Simulation summary

Re/Co(0001) (single adatom)
functional: r2SCAN+rVV10
remark: this method missed its lab check on metal adatoms
adsorption energy referenced to the isolated gas-phase atom (negative if bound): -4.310 eV

N/Mo(100) (single adatom)
functional: RPBE
remark: not checked against measurements
adsorption energy referenced to the isolated gas-phase atom (negative if bound): -7.068 eV

Ni single adatom on one-layer MoS2, 3% biaxial stretch
functional: r2SCAN+rVV10
remark: this method missed its lab check on metal adatoms
adsorption energy referenced to the isolated gas-phase atom (negative if bound): -3.391 eV

one adsorbed Mn atom on the bare (100) surface of MgO
functional: PBEsol
remark: the same calculation in r2SCAN+rVV10 missed its lab check on metal adatoms
adsorption energy referenced to the isolated gas-phase atom (negative if bound): -1.054 eV

single Al adatom on 1.5% biaxially tensile-strained Pt(111)
functional: RPBE
remark: the same calculation in r2SCAN+rVV10 missed its lab check on metal adatoms; the program warned about an electronic state
adsorption energy referenced to the isolated gas-phase atom (negative if bound): -4.514 eV

single Ru adatom on 3% biaxially tensile-strained Au(111)
functional: RPBE
remark: the same calculation in r2SCAN+rVV10 missed its lab check on metal adatoms; the adatom is metastable, as it's lower once it enters or rearranges the surface
adsorption energy referenced to the isolated gas-phase atom (negative if bound): -2.785 eV

a single Hf adatom on bare AlN(10-10)
functional: PBEsol
remark: the same calculation in r2SCAN+rVV10 missed its lab check on metal adatoms; the adatom is metastable, as it's lower once it enters or rearranges the surface
adsorption energy referenced to the isolated gas-phase atom (negative if bound): -5.270 eV

a single W adatom on bare TiN(111), ending in Ti
functional: RPBE
remark: the same calculation in r2SCAN+rVV10 missed its lab check on metal adatoms; the program warned about an electronic state; the slab's magnetism may be an artefact
adsorption energy referenced to the isolated gas-phase atom (negative if bound): -5.095 eV

a single P adatom on bare tetragonal W2N(001), of the β-Mo2N type
functional: rev-vdW-DF2
remark: not checked against measurements; the surface is metastable, as it has a lower form
adsorption energy referenced to the isolated gas-phase atom (negative if bound): -5.957 eV

Rh/Nb(110) (single adatom)
functional: RPBE
remark: the same calculation in r2SCAN+rVV10 missed its lab check on metal adatoms
adsorption energy referenced to the isolated gas-phase atom (negative if bound): -5.631 eV

Bi/W(211) (single adatom)
functional: r2SCAN+rVV10
remark: this method missed its lab check on metal adatoms; the program warned about an electronic state; the slab's magnetism may be an artefact
adsorption energy referenced to the isolated gas-phase atom (negative if bound): -4.854 eV

a single Na adatom on Si(100)-(2×1), with one OH and one H on each dimer, and every OH on the same side of the row
functional: rev-vdW-DF2
remark: the same calculation in r2SCAN+rVV10 missed its lab check on metal adatoms
adsorption energy referenced to the isolated gas-phase atom (negative if bound): -1.640 eV

one adsorbed In atom on the bare (100) surface of TaC
functional: r2SCAN+rVV10
remark: this method missed its lab check on metal adatoms
adsorption energy referenced to the isolated gas-phase atom (negative if bound): -2.417 eV

a single Ga adatom on graphene
functional: rev-vdW-DF2
remark: the same calculation in r2SCAN+rVV10 missed its lab check on metal adatoms
adsorption energy referenced to the isolated gas-phase atom (negative if bound): -0.980 eV

Au/Zn(0001) (single adatom)
functional: PBEsol
remark: the same calculation in r2SCAN+rVV10 missed its lab check on metal adatoms
adsorption energy referenced to the isolated gas-phase atom (negative if bound): -2.841 eV

single Co adatom on Ni(1 ML, pseudomorphic)/Cu(111)
functional: RPBE
remark: the same calculation in r2SCAN+rVV10 missed its lab check on metal adatoms; the added element's arrangement is assumed
adsorption energy referenced to the isolated gas-phase atom (negative if bound): -3.288 eV